formula & space group & experiment & theory & remark & theoretical E$_g$ [eV] \\
\hline
zinc-blende cobaltous oxide & - & - & HSE06 & - & 2.38 \\
Ho9Ti6TaO28 & P1 & - & HSE06 & 4f levels left out & 4.79 \\
CsPbIBr2 & Imma & - & HSE06+D3 & - & 2.44 \\
SnMoO$_4$ & P2$_1$3 & - & HSE06 & - & 3.85 \\
Na$_2$HgSn & Cmcm & - & r2SCAN+rVV10 & - & 0.00 \\
CsPdSe2 & C2/m & - & HSE06 & - & 1.73 \\
P$_2$Se$_2$S & P1 & - & HSE06 & - & 2.15 \\
LuTc2 & P63/mmc & - & r²SCAN & - & 0.00 \\
dipotassium telluride & Fm$\bar{3}$m & - & HSE06 & - & 2.93 \\
YBiF$_6$ & Amm2 & - & HSE06 & - & 6.33 \\
PbGeS$_3$ & Cc & PbGeS3 (monoclinic, P21/c): band gap = 2.4 eV & DD-r2SCANH with spin-orbit coupling & - & 3.01 \\
SrGa$_2$Sn$_2$ & I4/mmm & - & r²SCAN & - & 0.00 \\
LiAgF$_4$ & Pbam & - & r²SCAN & - & 1.70 \\
silver sulfoiodide & R3 & Ag3SI (β, Pm-3m): optical gap = 1.11 eV (298 K, annealed, photoacoustic spectroscopy) & DD-RSH-CAM with spin-orbit coupling & - & 1.69 \\
LiInGeTe$_4$ & I$\bar{4}$ & - & HSE06 & - & 1.48 \\
Ag$_2$CuAsS$_4$ & Pmn2$_1$ & - & HSE06 & - & 1.22 \\
Au2HgP2 & Cmcm & - & HSE06 & - & 0.00 \\
Li$_3$Al$_5$ & Cmmm & - & r²SCAN & - & 0.00 \\
K$_{16}$Si$_7$O$_{12}$ & P$\bar{4}$3n & - & HSE06 & - & 3.55 \\
K$_2$GeTe$_3$ & C2/m & - & r2SCAN+rVV10 & - & 0.43 \\
BaSbS2I & Cmcm & - & HSE06 & - & 1.95 \\
β-barium tetraborate & - & - & HSE06 & - & 8.44 \\
yuanjiangite (AuSn) & - & band gap = 0 eV (B8_1, a metal, no gap) & r²SCAN & - & 0.00 \\
NaAu$_2$Si$_2$ & I4/mmm & - & r²SCAN & - & 0.00 \\
Ba$_2$SbCl & R$\bar{3}$m & - & r2SCAN+rVV10 & - & 1.05 \\
Rb$_2$SnGeO$_3$ & R3m & - & HSE06 & - & 1.91 \\
La$_2$MgSn$_2$ & P4/mbm & - & r²SCAN & - & 0.00 \\
Li$_2$CoH$_4$ & I4/mmm & - & r²SCAN & - & 0.00 \\
LaCu$_3$Se$_3$ & P$\bar{3}$1m & - & HSE06 & - & 2.00 \\
Th$_2$SiO$_6$ & C2 & - & HSE06 & - & 6.27 \\
Mg$_3$Pt$_5$ & Cmmm & - & r²SCAN & - & 0.00 \\
hafnium germanate & I4$_1$/a & - & DD-r2SCANH with spin-orbit coupling & - & 7.20 \\